HSE06 predicts that a neutral Y-on-Ga antisite (5-fold site) in YPtGa4 in P21/m (24-atom cell) has a density of states within about 0.4 eV of the Fermi level of 0.254 states/eV per atom. SOGGA predicts that Ba4Co4Si3Ge in I4mm has a density of states within about 0.4 eV of the Fermi level of 0.751 states/eV per atom. r2SCAN gives Ta substituting for Y in Mg3Y3Ir2Zn in P31m (1 in 9) a density of states within about 0.4 eV of the Fermi level of 0.630 states/eV per atom. rev-vdW-DF2 gives orthorhombic ordered W0.5Mo0.5C in #44 a density of states within about 0.4 eV of the Fermi level of 0.195 states/eV per atom. r2SCAN gives a P-for-S substitution (PS) (next to 3 W) in a sheet of S8 Sn1 Ta1 W2 (substituted fraction x = 1/32) a density of states within about 0.4 eV of the Fermi level of 0.282 states/eV per atom. TM predicts that orthorhombic Ge1 La1 Pd2 Sb1 in #67 has a density of states within about 0.4 eV of the Fermi level of 0.435 states/eV per atom. BEEF-vdW predicts that a Ti-for-Zr substitution (TiZr) (next to 6 Al, 7 Au and 1 Ni) in trigonal Al2 Au3 Ni1 Zr2 in #156 (12.5% Ti-doped) has a density of states within about 0.4 eV of the Fermi level of 0.532 states/eV per atom. PBEsol gives a neutral Mg antisite on the Si site (MgSi) in tetragonal Ba1 Ge1 Mg4 Si2 in #123 (supercell size: 32 atoms) a density of states within about 0.4 eV of the Fermi level of 0.222 states/eV per atom. PBEsol predicts that a Hf-for-vanadium substitution (Hf_{V}) (site 1 of 2) in tetragonal C6 Nb1 Ta3 V2 in #99 (substituted fraction x = 1/8) has a density of states within about 0.4 eV of the Fermi level of 0.396 states/eV per atom. r2SCAN+SOC predicts that a B-for-Al substitution (BAl) (site 3 of 3) in monoclinic Al3 Ga5 N6 P2 in #8 (substituted fraction x = 1/6) has a density of states within about 0.4 eV of the Fermi level of 0.031 states/eV per atom. MVS predicts that V3WMo4 in P4/mmm has a density of states within about 0.4 eV of the Fermi level of 0.620 states/eV per atom. r2SCAN+D3(BJ)-ATM predicts that neutral C in an interstitial position (C_{i}) in tetragonal Pd6 Sb1 V1 in #123 (supercell size: 32 atoms) has a density of states within about 0.4 eV of the Fermi level of 0.622 states/eV per atom, a spin polarisation near the Fermi level of 32.34 %, a net spin moment of the cell of 6.58 μB and a largest spin moment on one atom of 1.955 μB. HSE06 gives a neutral Si vacancy (next to 3 C and 1 Ge) in Si4C3Ge in Pmn21 (32-atom cell) a density of states within about 0.4 eV of the Fermi level of 0.087 states/eV per atom. HSE06 gives a neutral yttrium-on-manganese antisite in BaYMnS4 in P21/m (28-atom cell) a density of states within about 0.4 eV of the Fermi level of 0.023 states/eV per atom, a spin polarisation near the Fermi level of 94.46 %, a net spin moment of the cell of 12 μB and a largest spin moment on one atom of 3.780 μB. optB88-vdW predicts that a neutral Sr antisite on the Zr site (SrZr) in cubic Al1 O6 Sr2 Zr1 in #225 (supercell size: 40 atoms) has a density of states within about 0.4 eV of the Fermi level of 0.635 states/eV per atom. PBEsol gives orthorhombic Co3 Ir2 Rh1 in #25 a density of states within about 0.4 eV of the Fermi level of 1.370 states/eV per atom, a spin polarisation near the Fermi level of -12.65 % and a largest spin moment on one atom of 1.575 μB. rMS-RPBEl predicts that a Ru-for-Ir substitution (RuIr) in tetragonal Ir2 Ta1 Zr1 in #123 (substituted fraction x = 1/16) has a density of states within about 0.4 eV of the Fermi level of 0.702 states/eV per atom. TM gives neutral O in an interstitial position (O_{i}) in tetragonal Au1 Hf1 in #129 (supercell size: 32 atoms) a density of states within about 0.4 eV of the Fermi level of 0.463 states/eV per atom. GAM predicts that a neutral Sn antisite on the Fe site (SnFe) (next to 8 Fe and 3 Sn) in trigonal Fe5 Sn1 in #164 (supercell size: 36 atoms) has a density of states within about 0.4 eV of the Fermi level of 0.618 states/eV per atom, a spin polarisation near the Fermi level of -43.50 % and a largest spin moment on one atom of 2.720 μB. PBEsol predicts that monoclinic La5 Pd5 Zn2 in #12 has a density of states within about 0.4 eV of the Fermi level of 0.660 states/eV per atom. HSE06 gives neutral O in an interstitial position (O_{i}) in rhombohedral Bi3 Ca1 Mg3 in #148 (supercell size: 28 atoms) a density of states within about 0.4 eV of the Fermi level of 0.253 states/eV per atom. r2SCAN predicts that tetragonal Cd2 Pd3 Pt1 in #123 has a density of states within about 0.4 eV of the Fermi level of 0.700 states/eV per atom, a shear modulus (Hill average) of 49.00 GPa, a Young's modulus (Hill average) of 132.9 GPa, an elastic constant C11 of 204.9 GPa, an elastic constant C12 of 105.4 GPa and an elastic constant C13 of 144.8 GPa. HSE06 gives a Sb-for-Hf substitution (SbHf) (4-fold site) in tetragonal Ge2 Hf3 in #127 (substituted fraction x = 1/18) a density of states within about 0.4 eV of the Fermi level of 0.414 states/eV per atom. M11-L predicts that a Sb-for-S substitution (SbS) in 2H-TaS2 (substituted fraction x = 1/16) (remark: doubtful: the cells may differ in a second way, such as a distortion that only some of them made, so their differences needn't come from the stated change) has a density of states within about 0.4 eV of the Fermi level of 0.621 states/eV per atom.